First-principles data

Crystal; Space group; Method; Transverse speed of sound in a polycrystal [km/s]; Elastic Debye temperature [K]
Y₃BiSe₄F₄; P3m1; rVV10; 2.360; 289.5
Cd4Hg2S3Te2Se; Cm; Stillinger-Weber (force field); 2.006; 219.2
TaMoNiPt; Pmmm; HSE06; 2.739; 373.9
ZrV₂GaN; Cmcm; PET-OMat-S (machine-learned potential); 3.406; 472.4
NaAg₂BiBrCl₅; P1; PET-OMat-S (machine-learned potential); 1.129; 124.7
GaTaO4; Cmmm; vdW-DF2; 3.521; 512.7
Rb2PdSeS; C2/m; MACE-MPA-0 (machine-learned potential); 1.633; 176.9
Sc₆Se₃TeO₂; C2/m; SevenNet-l3i5 (machine-learned potential); 3.064; 389.0
MgHg₂Cd₂S₅; Imm2; PBEsol; 1.754; 202.7
Ag2CuAuGa8; I4/mmm; PET-OMAD-S (machine-learned potential); 1.296; 167.0
Sn2PbSiO8; C2/m; PBEsol; 3.534; 522.3
Ca₂Sn₄Se₅S; Cmmm; PBEsol; 2.393; 268.5
NaAg₂BiBr₄Cl₂; P1; PBEsol; 1.067; 118.6
Ba₇SrO₈; P6̄m2; PET-OMAD-S (machine-learned potential); 2.167; 267.6
Sn₅GeSi₄C₂; Cm; PET-OMAD-S (machine-learned potential); 2.737; 326.7
GeSi₅C₆; C222; PBEsol; 6.958; 1038
Ca₂SnGeSe₄; P2/m; PBEsol; 2.593; 292.9
GaSbO4; P21/c; PBEsol; 3.864; 577.6
Mg4TeS3; Cm; PET-MAD-S 1.6 (machine-learned potential); 2.598; 296.6
strontium tungstate; P2/c; PBEsol; 2.420; 335.2
Sr2PtAuZn2Si4; C222; PET-OMat-S (machine-learned potential); 2.485; 307.9
Mg₃Zn₃S₂Te₂Se₂; Cm; PET-MAD-S 1.6 (machine-learned potential); 2.302; 261.1
Sn₄ZnPbS₂Te₄; Cm; PBEsol; 1.453; 156.7
Zn3CdGa2P2N8; P1; PBEsol; 3.969; 592.8